DFT results

Formula  Space group  Method  Remark  Result
c-BN(110) covered by cubic cobalt monosilicide (110)  -  r²SCAN+rVV10  -  shortest distance across 1.81 Å; interface dipole 0.321 eV
tetragonal krypton difluoride (112) deposited on tetragonal copper gallium diselenide (101)  -  r²SCAN+rVV10 with HSE06 band edges  -  valence offset (film less substrate) -2.23 eV; conduction offset (film less substrate) 1.05 eV
CuPd(110)/β-gallia-type alumina(100) stack  -  r²SCAN+rVV10 with HSE06 band edges  -  electron barrier 2.98 eV
tetragonal lanthanum oxytelluride (103) covered by β-BaCu₄S₃(011)  -  r²SCAN+rVV10  -  work of separation 1.08 J/m²; shortest distance across 2.54 Å; interface dipole 0.854 eV
Ba₂HfO₄  I4/mmm, no. 139  HSE  -  calculated least direct gap 5.05 eV; calculated band gap with spin-orbit coupling 4.85 eV
Pnnm FeSe2(010) on P21/c La2SiO5(100)  -  r²SCAN+rVV10  -  work of separation 0.459 J/m²; shortest distance across 3.05 Å; interface dipole 0.802 eV
C49-TiSi2 on Si(111)  -  r²SCAN with HSE06 band edges  -  electron barrier 0.467 eV; hole barrier 0.652 eV
Ta₃AlC₂ MAX phase  -  r²SCAN  -  energy given off on taking up solid Ni 1.05 eV per Ni atom; mass that the first step takes up as Ni 6.6 %
Ag(S) alloy at 650 K  -  r²SCAN  -  free energy of segregation to grain boundaries -0.484 eV; segregation energy at the deepest site -0.754 eV; volume added per dissolved atom 1.37 Å³
film of magnesium on Ga₂AsSb(110)  -  r²SCAN  -  interface energy -0.138 J/m²
cubic cobalt aluminate (110) covered by B2 PrMg(110)  -  r²SCAN+rVV10  -  shortest distance across 1.95 Å; interface dipole -0.934 eV
LaOI on PtSSe  -  r²SCAN+rVV10 with HSE06 band edges  this method failed a lab check: barrier for holes  hole barrier from the lower sheet into the upper 1.02 eV